Hf1 S2 Se2 Sn1 (P2/m)
functional: DFT (LDA)
remark: doubtful
density of states within about 0.2 eV of the Fermi level: 0.176 states/eV per atom

Co7Al9 (Pm-3m), neutral Co-on-Al antisite (next to 8 Al and 6 Co), 32-atom cell, Co-rich
functional: DFT-PBEsol
formation energy: -2.8 eV